DFT results

CoReO4 [C2/m] by HSE06 hybrid DFT -> computed least direct gap 2.01 eV, density 8.07 g/cm³, energy above competing phases 41 meV/atom